MACE-MPA-0+D3(BJ) (machine-learned potential) gives MgSnZn2O4 [P-42m] (-1.6% uniaxial strain along [001]) a strain-induced change in total energy of 0.439 meV atom⁻¹ and a uniaxial stress σ (positive in tension) of -0.651 GPa. GFN1-xTB (tight binding) gives orthorhombic ordered Si₀.₁₂₅Ge₀.₈₇₅ [Amm2, orthorhombic] (ε_[010] = +2%, uniaxial) a strain-induced change in total energy of 2.444 meV atom⁻¹ and a uniaxial stress σ (positive in tension) of 1.571 GPa. GFN1-xTB (tight binding) predicts that tetragonal ordered Si₀.₅Ge₀.₅ [I4̄m2, tetragonal] (under biaxial strain of -1.6% in the (001) plane) has a strain-induced change in total energy of 4.626 meV atom⁻¹ and a direction-averaged in-plane stress σ_ip (positive for tension) of -2.038 GPa. CHGNet 0.3.0 (machine-learned potential) gives Hf2Ag [I4/mmm] (-1.5% biaxial strain in the (001) plane) (remark: doubtful: it relaxed to a cell whose proportions differ from the given one's by over 8%) a strain-induced change in total energy of 1.516 meV atom⁻¹ and a direction-averaged in-plane stress σ_ip (positive for tension) of -0.714 GPa. DFT (PBE) predicts that orthorhombic scandium tantalate [Cmc2₁, orthorhombic] ((100) in-plane biaxial strain of +1.6%, no out-of-plane cell relaxation) has a strain-induced change in total energy of 4.508 meV atom⁻¹ and a direction-averaged in-plane stress σ_ip (positive for tension) of 3.908 GPa. PET-OMAD-S (machine-learned potential) predicts that monoclinic Cd3 S1 Te5 Zn3 [Cm, monoclinic] (under biaxial strain of -1.5% in the (001) plane) has a strain-induced change in total energy of 3.730 meV atom⁻¹ and a direction-averaged in-plane stress σ_ip (positive for tension) of -1.379 GPa. PET-MAD-S 1.6 (machine-learned potential) predicts that orthorhombic Au1 Cu3 Sn4 [Pmma, orthorhombic] (under biaxial strain of +2% in the (001) plane) has a strain-induced change in total energy of 5.699 meV atom⁻¹ and a direction-averaged in-plane stress σ_ip (positive for tension) of 2.203 GPa. DFT (PBE) gives hexagonal La2 S1 Se2 [P6̄m2, hexagonal] (under biaxial strain of -0.5% in the (101̄0) plane) a strain-induced change in total energy of 0.382 meV atom⁻¹ and a direction-averaged in-plane stress σ_ip (positive for tension) of -0.322 GPa.